r²SCAN gives ScClF6 (Cmcm) a ΔE_f of -2.43 eV per atom.
r²SCAN predicts that KAl2SbO6 (I4/mmm) has a ΔE_f of -2.23 eV per atom.
r²SCAN gives MoFe3Au3ZnSn (P3m1) a ΔE_f of 0.13 eV per atom.
r²SCAN gives Ta7Si (P63/mmc) a ΔE_f of -0.06 eV per atom.
r²SCAN predicts that SrPtAs2O5 (Pnma) has a ΔE_f of -1.72 eV per atom.
r²SCAN gives NbCrCo2 (P4/mmm) a ΔE_f of 0.03 eV per atom.
PBEsol predicts that Cu3Sb2 (Pnma) has a ΔE_f of 0.01 eV per atom.
r²SCAN predicts that CaFeTe2 (R-3m) has a ΔE_f of -0.81 eV per atom.
r2SCAN+rVV10 gives RhMo2Te4 (P-1) a ΔE_f of -0.23 eV per atom.
r²SCAN predicts that Ba3YN3 (C2/m) has a ΔE_f of -0.84 eV per atom.
r²SCAN gives SrZr2VN5 (P21) a ΔE_f of -1.49 eV per atom.
r2SCAN+rVV10 predicts that SiTe2 (I-42d) has a ΔE_f of -0.08 eV per atom.
r²SCAN gives InGaSnO5 (P2/m) a ΔE_f of -1.92 eV per atom.
r²SCAN predicts that ZnGaN2 (P3m1) has a ΔE_f of -0.28 eV per atom.
r²SCAN predicts that Cu2Zr2O5 (P-1) has a ΔE_f of -2.50 eV per atom.
r2SCAN+U predicts that Ni2ZrO4 (P1) has a ΔE_f of -2.30 eV per atom.
r²SCAN predicts that CaGaSb2 (C2/m) has a ΔE_f of -0.62 eV per atom.
r2SCAN+U predicts that Au2RuO6 (P-4n2) has a ΔE_f of -0.36 eV per atom.
r²SCAN gives SrLa3Mn3AlSi4B12 (P1) a ΔE_f of -0.56 eV per atom.
r²SCAN gives FePdGe2 (P21/m) a ΔE_f of -0.17 eV per atom.
r²SCAN gives Mn3SnN (Cmcm) a ΔE_f of -0.31 eV per atom.
r²SCAN predicts that Nb2MoO6 (P21/c) has a ΔE_f of -2.58 eV per atom.
r²SCAN predicts that Cs10Pt3Ge4 (I-42m) has a ΔE_f of -0.12 eV per atom.
r2SCAN+rVV10 gives Ag4NiTe4 (Pca21) a ΔE_f of -0.09 eV per atom.
r²SCAN predicts that BaAlO2(O2) (C2221) has a ΔE_f of -2.33 eV per atom.
r²SCAN predicts that ScRe3Fe8Be4 (Pm-3m) has a ΔE_f of 0.10 eV per atom.
r²SCAN gives Mn4Ir3Al (P4/mmm) a ΔE_f of -0.53 eV per atom.
r²SCAN predicts that ZnO (Pa-3) has a ΔE_f of -1.48 eV per atom. Experiment gives ZnO (hexagonal, P63mc) a formation enthalpy of -350.5 kJ/mol, or -1.816 eV/atom (298 K).
r²SCAN predicts that Ba4Mn2Ti2O11 (P42/mmc) has a ΔE_f of -2.97 eV per atom.
r2SCAN+rVV10 predicts that Hg2ZnO3 (Pc) has a ΔE_f of -0.83 eV per atom.
r²SCAN predicts that BaPtO3 (Pm-3m) has a ΔE_f of -1.52 eV per atom.
r²SCAN predicts that BaHgO2 (I4/mcm) has a ΔE_f of -1.71 eV per atom.